Simulation summary

## Cu segregated at the Σ5 (310)[001] symmetric tilt grain boundary in bcc Mo, Γ = 1/0.78 atoms/nm²
r2SCAN meta-GGA results
remark: this method missed its lab check
segregation energy from a substitutional site in bulk Mo (negative if bound) (most stable site): -0.54 eV